First-principles data

| Formula | System | Functional | Remark | ¹⁷O C_Q [MHz] |
|---|---|---|---|---|
| a-InGaZnO4 at a low density of 4.75 g/cm³ | O atom (bonded to 2 In and 1 Ga at 1.80 to 2.29 Å), no defects, quench #6 | HSE06 on r2SCAN geometries | such values missed their lab check; a learned potential made the glass | -5.20 |
| amorphous ternary oxide containing gallium and zinc in a mole ratio of 1 to 1 | O atom (bonded to 1 Ga and 3 Zn; 2.89 Å from the defect) at an O vacancy (charge 0; the missing O was bonded to 3 Ga; nearest metals Ga at 1.5 Å, Ga at 1.7 Å, Ga at 2.7 Å, Zn at 3.1 Å and Zn at 3.2 Å) | HSE06 on r2SCAN geometries | such values missed their lab check; a learned potential made the glass | 2.90 |
| amorphous In-Ga-Zn oxide (In:Ga:Zn = 2:1:1) | O atom (bonded to 1 In and 3 Zn; to 1 In and 2 Zn without the defect; 3.60 Å from the defect) at an O vacancy holding one H (charge -1; as H on metal; the missing O was bonded to 3 In and 1 Zn; nearest metals Zn at 1.8 Å, In at 2.2 Å, In at 2.7 Å, In at 2.8 Å and In at 3.4 Å) | LAK on r2SCAN geometries | such values missed their lab check; a learned potential made the glass; it may ionize in a larger cell; metals trap two of the electrons, and in HSE06 such forms are almost never as stable as charge +1 | -2.29 |